Calculated properties

* low-density a-InGaZnO₄ (ρ = 4.75 g/cm³), Ga atom (bonded to 4 O; 3.81 Å from the defect) at interstitial H (charge -1; as H on metal; nearest metals Ga at 1.6 Å, Ga at 3.3 Å, Zn at 3.5 Å, Zn at 3.5 Å and Ga at 3.6 Å): HSE06 on r2SCAN geometries (remark: such values missed their lab check; a learned potential made the glass; usually not the lowest form at this charge; includes a lasting rearrangement of the glass) C_Q(⁷¹Ga) -18.0 MHz